* B2CdO4 (Cccm): DFT (PBEsol) transverse acoustic velocity vT in polycrystalline form 3.413 km/s, Debye temperature from elastic constants 537.9 K
* CuNbO3 (C2/m): DFT (PBEsol) (remark: doubtful) transverse acoustic velocity vT in polycrystalline form 2.120 km/s, Debye temperature from elastic constants 293.8 K
* Rb4ZrTiAs4 (I222): DFT (r2SCAN) transverse acoustic velocity vT in polycrystalline form 1.491 km/s, Debye temperature from elastic constants 151.3 K
* CdSe4Zn (P21/c): DFT (PBEsol) transverse acoustic velocity vT in polycrystalline form 1.972 km/s, Debye temperature from elastic constants 234.7 K
* C6N4 (Pm-3m): HSE06+D3(BJ) transverse acoustic velocity vT in polycrystalline form 10.48 km/s, Debye temperature from elastic constants 1850 K
* Nb2SSe (Cm): SevenNet-l3i5 (machine-learned potential) transverse acoustic velocity vT in polycrystalline form 2.428 km/s, Debye temperature from elastic constants 314.6 K
* Co2Mg3Mn (P4/mmm), on the lattice of MnCo2Tl3: DFT (r2SCAN) transverse acoustic velocity vT in polycrystalline form 2.807 km/s, Debye temperature from elastic constants 349.9 K
* PdZn (Pmmn): DFT (PBEsol) transverse acoustic velocity vT in polycrystalline form 1.851 km/s, Debye temperature from elastic constants 258.3 K
* Ca2Rh (I4/mcm): hybrid DFT (HSE06) transverse acoustic velocity vT in polycrystalline form 2.320 km/s, Debye temperature from elastic constants 260.4 K
* Al4CoIr2 (P4/mmm), on the lattice of Cu2CoAl4: DFT (r2SCAN) transverse acoustic velocity vT in polycrystalline form 2.851 km/s, Debye temperature from elastic constants 399.5 K
* Al4As3In2P3 (P3m1): DFT (PBEsol) transverse acoustic velocity vT in polycrystalline form 3.084 km/s, Debye temperature from elastic constants 358.4 K
* Li2NaS6Y3 (C2/m): DFT (r2SCAN) transverse acoustic velocity vT in polycrystalline form 3.137 km/s, Debye temperature from elastic constants 373.9 K
* Li4O4Ru (I4/m): DFT (PBEsol) transverse acoustic velocity vT in polycrystalline form 2.881 km/s, Debye temperature from elastic constants 444.7 K
* Al2STe2 (Imm2): DFT (PBEsol) transverse acoustic velocity vT in polycrystalline form 2.054 km/s, Debye temperature from elastic constants 221.6 K
* Al3Fe2Ga (C2): DFT (r2SCAN) transverse acoustic velocity vT in polycrystalline form 4.069 km/s, Debye temperature from elastic constants 579.3 K
* CuMn5 (Cmmm): DFT (PBEsol) transverse acoustic velocity vT in polycrystalline form 3.601 km/s, Debye temperature from elastic constants 537.0 K
* N4NbO2Sc2Ta (Pm): DFT (PBEsol) transverse acoustic velocity vT in polycrystalline form 3.016 km/s, Debye temperature from elastic constants 443.0 K
* GaAlAs2 (C2/m): DFT (PBEsol) transverse acoustic velocity vT in polycrystalline form 2.940 km/s, Debye temperature from elastic constants 340.2 K
* CoNi5 (P4/mmm): DFT (PBEsol) transverse acoustic velocity vT in polycrystalline form 3.509 km/s, Debye temperature from elastic constants 534.2 K
* MgHfRh4Zn2 (I4mm): MACE-MPA-0 (machine-learned potential) transverse acoustic velocity vT in polycrystalline form 2.643 km/s, Debye temperature from elastic constants 357.6 K
* FeTiV2 (Immm): DFT (PBEsol) transverse acoustic velocity vT in polycrystalline form 3.623 km/s, Debye temperature from elastic constants 517.0 K
* O8V2W (P1), P1 order with 75% unlike pairs: PET-OMat-S (machine-learned potential) transverse acoustic velocity vT in polycrystalline form 3.113 km/s, Debye temperature from elastic constants 434.4 K
* GaY (Cmcm): hybrid DFT (HSE06) transverse acoustic velocity vT in polycrystalline form 3.049 km/s, Debye temperature from elastic constants 347.2 K
* Ta4Al2CN (P-31m): PET-OMat-S (machine-learned potential) transverse acoustic velocity vT in polycrystalline form 2.876 km/s, Debye temperature from elastic constants 392.4 K
* BiCa2I (Imma): MACE-MPA-0 (machine-learned potential) transverse acoustic velocity vT in polycrystalline form 1.766 km/s, Debye temperature from elastic constants 178.1 K
* As4Rh3V (Pm): DFT (PBEsol) transverse acoustic velocity vT in polycrystalline form 2.724 km/s, Debye temperature from elastic constants 367.3 K
* CdK4Sn2Zn (Cm): PET-OMAD-S (machine-learned potential) transverse acoustic velocity vT in polycrystalline form 1.479 km/s, Debye temperature from elastic constants 149.3 K
* Co4NbTa (P-6m2): MACE-MPA-0 (machine-learned potential) transverse acoustic velocity vT in polycrystalline form 2.476 km/s, Debye temperature from elastic constants 354.7 K
* AsB2N (P-4m2): GFN1-xTB (tight binding) transverse acoustic velocity vT in polycrystalline form 5.979 km/s, Debye temperature from elastic constants 934.0 K
* Ba4SSe3 (Cmmm): DFT (PBEsol) transverse acoustic velocity vT in polycrystalline form 2.176 km/s, Debye temperature from elastic constants 221.8 K
* Hf2Mn3Re (R-3m): DFT (r2SCAN) transverse acoustic velocity vT in polycrystalline form 2.667 km/s, Debye temperature from elastic constants 356.6 K
* Sr2AuIn (Amm2): DFT (PBEsol) transverse acoustic velocity vT in polycrystalline form 1.393 km/s, Debye temperature from elastic constants 147.4 K